DFT results

Ta4CN3 [R-3m], under 7.5 GPa pressure / PBE / D(E) averaged from about 0.2 eV below to about 0.2 eV above E_F: 0.352 states/eV per atom
B2 MgAg [Pm-3m], at 12 GPa / PBEsol / D(E) averaged from about 0.2 eV below to about 0.2 eV above E_F: 0.257 states/eV per atom / average Fermi velocity: 13.01 10⁵ m/s / direction-averaged Drude plasma frequency: 8.874 eV / mean ρ_0 × λ over crystal directions: 8.547 10⁻¹⁶ Ω m²
Hf2NbMoN4 [P3m1], +0.8% biaxial strain in the (0001) plane / r2SCAN / D(E) averaged from about 0.2 eV below to about 0.2 eV above E_F: 0.507 states/eV per atom
CoAl2 [P-3m1], under 4 GPa pressure / r2SCAN / D(E) averaged from about 0.2 eV below to about 0.2 eV above E_F: 0.441 states/eV per atom / near-E_F spin polarization: -20.54 % / largest local magnetic moment (spin contribution): 0.941 μB
GeCPb6 [Cm] / BLYP / D(E) averaged from about 0.2 eV below to about 0.2 eV above E_F: 0.449 states/eV per atom
MoSnN2 [R-3m], under 7.5 GPa pressure / WC / D(E) averaged from about 0.2 eV below to about 0.2 eV above E_F: 0.631 states/eV per atom / average Fermi velocity: 4.106 10⁵ m/s
YbZrWO6 [P4mm], same cell size and shape as YbTiWO6 / LDA+U (remark: doubtful) / D(E) averaged from about 0.2 eV below to about 0.2 eV above E_F: 0.056 states/eV per atom
ZnSbBiO [P4/nmm], under 3 GPa pressure / r2SCAN / D(E) averaged from about 0.2 eV below to about 0.2 eV above E_F: 0.265 states/eV per atom